Calculated properties

W in Pm-3n, dissolved V by optB86b-vdW on r2SCAN geometries (remark: the same calculation in r2SCAN missed its lab check on differences between solutes) → activation energy for vacancy-mediated diffusion at equilibrium, referenced to the most stable site 6.28 eV